{"formula": "F₄Gd₃O₄Y", "sg": "#8", "xc": "GGA-PBEsol", "average bond length from Gd to its 8 closest atoms [angstrom]": 2.370, "average bond length from Y to its 8 closest atoms [angstrom]": 2.344}
{"formula": "F₄GdO₄Y₃", "sg": "#8", "xc": "GGA-PBEsol", "average bond length from Gd to its 8 closest atoms [angstrom]": 2.363, "average bond length from Y to its 8 closest atoms [angstrom]": 2.337}